Computed values

formula  symmetry  system  functional  remark  largest atomic shift in the host crystal [Å]
Y4CSn2  No. 139  neutral Y vacancy (V_{Y}) (10-fold site), 35 atoms per supercell  DFT-r2SCAN  -  0.353
SrIrRhO6  No. 149  neutral native Sr interstitial (Sr_{i}), 27 atoms per supercell  DFT-r2SCAN  -  1.694
BaPt2InSn  P-1  neutral C interstitial, 30-atom cell  DFT-r2SCAN  -  0.487
RbAuC2  P4/mmm  neutral Rb interstitial, 32-atom cell  DFT-r2SCAN  -  0.827
K2PbSSe  No. 2  neutral Se vacancy (V_{Se}), 30 atoms per supercell  DFT-HSE06  -  0.327
RuRhPt6  P4/mmm  neutral C interstitial, 32-atom cell  DFT-r2SCAN  -  0.111
MoRu3Ni4  No. 8  neutral interstitial B atom (B_{i}), 24 atoms per supercell  DFT-r2SCAN  -  0.231
Mg2Sc3Ag  No. 123  neutral interstitial H atom (H_{i}), 24 atoms per supercell  DFT-r2SCAN  -  0.125
La2CoNiN  No. 123  neutral antisite Co on the La sublattice (Co_{La}), 30 atoms per supercell  DFT-r2SCAN  doubtful: the cell's symmetry or starting geometry may have kept it from a lower structure  0.525
W2Al5  P4/mbm  neutral Al vacancy (site 2 of 2), 42-atom cell  DFT-r2SCAN  -  2.171
BaIrPtO6  No. 149  neutral native Pt interstitial (Pt_{i}), 27 atoms per supercell  DFT-r2SCAN  -  0.326
LaAu2Ge2  No. 129  neutral interstitial O atom (O_{i}), 40 atoms per supercell  DFT-r2SCAN  -  0.687